Sc3InN4 [I4/mmm, tetragonal], Pb(In) center, 1 in 4 by optB88-vdW (remark: doubtful: it includes the strain energy of another functional's geometry) => ΔE_sub 2.28 eV
RuNiSi4 [P4/mmm, tetragonal], (101) facet, 9.5 Å film by GGA-PBE (remark: doubtful: it includes the strain energy of another functional's geometry) => surface energy 1.19 J m⁻²
Nb2C, (10-10)-oriented film, about 8 Å thick, with Ta for the outermost Nb by DFT-LDA => density of states N(E) averaged over approximately E_F ± 0.2 eV 0.932 states/eV per atom
ZnNiTe2 [P-3m1, trigonal], (10-10) facet, 3.7 Å film by GGA-PBEsol => density of states N(E) averaged over approximately E_F ± 0.2 eV 0.471 states/eV per atom